First-principles data

AlN (wurtzite), Hf content 12.5% of cation sites, compensating cation vacancies 4.17% of cation sites, cell and ions relaxed to zero stress, single Al40Hf6N48 SQS cell
functional: LDA
remark: the same calculation in r2SCAN+rVV10 missed its lab check
electronic dielectric constant in the basal plane: 4.92
electronic contribution-only relative permittivity ε∞,33, 3 ∥ c: 5.18

the gas-phase ligand exchange Si(OCH3)4 + Al(CH3)3 → Si(CH3)(OCH3)3 + Al(CH3O)(CH3)2
functional: ωB97X-D3(BJ)
d(Si–C) of the new bond in the first product: 1.85 Å
first-product Mayer bond order for the newly created Si–C bond: 1.17
partial atomic charge (Hirshfeld) on Si in product 1: 0.51 e
r(Al–O) for the bond formed in the second product: 1.70 Å
MBO(Al–O) for the new bond in the second product: 1.14
Hirshfeld charge of the aluminum atom in the second product: 0.62 e

clean Si0.75Ge0.25(001)-(2×1) with ain-plane = a_Si (ε = −1.0%), reaction SiH4(g) → SiH3* + H* (dissociative adsorption; SiH3 goes to the Ge atom and H to the Si atom) at the two atoms of one dimer (bare Si and bare Ge), 2.36 nm² surface cell
functional: RPBE//r2SCAN+rVV10
remark: not checked against measurements; one random arrangement of the alloy
adsorption energy before reaction (negative if bound): 0.17 eV
ΔE_rxn from the separated reactants to the product: -1.24 eV

monoclinic (P21/c) ZrO2 with La on 6.25% of the cation sites and Ta on 6.25% of the cation sites, stress-free, one quasi-random Zr28La2Ta2O64 cell
functional: r²SCAN
remark: not checked against measurements
orientationally averaged ε∞: 4.87

CH3OH* → CH3O* + H* on the Al-terminated Al3Ta(110) surface
functional: r2SCAN+rVV10//rev-vdW-DF2
remark: the same calculation in rev-vdW-DF2 missed its lab check
activation energy from the adsorbed reactant: 0.55 eV
TS energy vs. gas-phase reactant: -0.28 eV

F⁻-assisted hydrolysis of the Si–N bond in the silicon nitride cluster model Si(NHSiH3)2(OH)-NHSiH3 in aqueous solution, associative attack at 1 molar etchant, with 3 more water molecules included explicitly
functional: r2SCAN-D4/SMD//B3LYP-D4
remark: this method missed its lab check; ωB97M-V's Si-N barriers are far below those from measured etch rates
ΔG‡(25 °C, largest rise from reactants or any earlier minimum): 86.2 kJ/mol
log10 of the Eyring rate constant per bond (s⁻¹) at 25 °C and 1 M etchant: -2.3

interstitial H in amorphous InGaZnO4 (cooled at 3 K/ps), 168-atom sample no. 3
functional: HSE06 + transition-state theory with r2SCAN prefactors
remark: a learned potential made the glass; the activation energy is too high, to judge by measurements
log10(D [cm²/s]) (q = +1, T = 100 °C): -16.4
log10(D [cm²/s]) (q = +1, T = 200 °C): -13.3
log10(D [cm²/s]) (q = +1, T = 300 °C): -11.4
log10(D [cm²/s]) (q = +1, T = 400 °C): -10.0

EtCOOH adsorbed on Si(100)-(2×1), with one OH and one H on each dimer, and every OH on the same side of the row, undissociated, 0.85 molecules/nm²
functional: r2SCAN+rVV10
remark: at best metastable, as a reacted form is lower in r2SCAN+rVV10
minimum H···O distance of the O–H···O hydrogen bonds donated by the adsorbate: 1.65 Å
maximum change in C–O bond length upon adsorption: -0.039 Å
maximum change in O–H bond length upon adsorption: 0.031 Å